crystal & space group & method & remark & formation energy [eV per atom] \\
\hline
tetragonal MnLiNaBr$_{4}$ & I-4 & r2SCAN & - & -1.60 \\
hexagonal Y$_{2}$Mg$_{6}$Ca & P6/mmm & optB88-vdW & doubtful: it includes the strain energy of another functional's geometry & -0.09 \\
monoclinic BiLiSrTe$_{3}$ & P2$_{1}$/m & HSE06 & - & -1.00 \\
hexagonal Cu$_{2}$CaGe & P6$_{3}$/mmc & r2SCAN+SOC & doubtful: it includes the strain energy of another functional's geometry & -0.30 \\
trigonal Au$_{7}$Cu$_{2}$ & P-31m & PBEsol & - & 0.00 \\
cubic Cr$_{4}$MnTi$_{3}$ & Im-3m & r2SCAN & - & 0.30 \\
AgCu2 & I4/mmm & HSE06 & doubtful: it includes the strain energy of another functional's geometry & 0.07 \\
Sb2OSSe & C2/m & MS-B86bl & doubtful: it includes the strain energy of another functional's geometry & -0.50 \\
cubic MnHf & Fd-3m & PET-OMat-S (machine-learned potential) & - & -0.20 \\
Ag3Pd3Cd2 & Fmmm & SevenNet-l3i5 (machine-learned potential) & - & -0.23 \\
Pd3Sn & I4/mmm & r2SCAN & - & -0.49 \\
orthorhombic Na$_{2}$CsH$_{2}$F & Immm & PBEsol & - & -1.02 \\
trigonal Ta$_{2}$SrO$_{6}$ & P-31m & MACE-MPA-0 (machine-learned potential) & - & -3.20 \\
orthorhombic GaAuCa$_{2}$ & Amm2 & TM & doubtful: it includes the strain energy of another functional's geometry & -0.51 \\
tetragonal Ni$_{2}$CoMo & I4/mmm & WC & doubtful: it includes the strain energy of another functional's geometry & -0.05 \\
tetragonal ThOPo & P4/nmm & r2SCAN+D3(BJ) & - & -2.75 \\
monoclinic AgCuPt$_{10}$ & Cm & r2SCAN & - & 0.03 \\
tetragonal Mo$_{10}$B$_{4}$AsP & I422 & r2SCAN+SOC & - & -0.37 \\
monoclinic Fe$_{2}$Ti$_{5}$Zr$_{6}$HfSe$_{4}$ & Cm & PBEsol & - & -0.70 \\
hexagonal NiTiGe & P-62m & PBEsol & - & -0.72 \\
Ta2WGe3Si3 & C2 & r2SCAN & - & -0.19 \\
rhombohedral MoCu$_{2}$Cl$_{6}$ & R3 & HSE06+D3(BJ) & doubtful: it includes the strain energy of another functional's geometry & -0.84 \\
orthorhombic CaBa$_{3}$Te$_{3}$Se & Amm2 & PBEsol & - & -1.78 \\
Y2VIr2Rh & C2/m & HSE06 & doubtful: it includes the strain energy of another functional's geometry & -0.95 \\
YCo2Ir3 & Cmmm & MACE-MPA-0 (machine-learned potential) & - & -0.25 \\
Zr3Sb4 & I4/mmm & HSE06 & - & -0.67 \\
monoclinic Cd$_{3}$PbS$_{4}$ & Cm & PBEsol & - & -0.54 \\
tetragonal SnPtMg$_{2}$ & P4/mmm & PBEsol & - & -0.52 \\
tetragonal Co$_{3}$RhLa$_{2}$As$_{4}$ & P-4m2 & PBEsol & - & -0.87 \\
monoclinic Hg$_{2}$Cd$_{3}$Zn$_{5}$Se$_{2}$Te$_{8}$ & Pm & PET-OMat-S (machine-learned potential) & - & -0.42 \\
hexagonal GaIr$_{3}$Hf$_{3}$Ge$_{2}$ & P-62m & PET-OMAD-S (machine-learned potential) & - & -0.86 \\
tetragonal CaRbCl$_{3}$ & P4/mbm & r2SCAN & - & -2.56 \\